Computed values

According to DFT (r2SCAN), Sn3CdPbTe5 (Cm) (remark: doubtful: the cell and its end members may not have kept one structure) has an energy relative to the composition-weighted average of PbSn4Te5 and PbCd4Te5 in their I4/m forms of 3.473 meV/atom.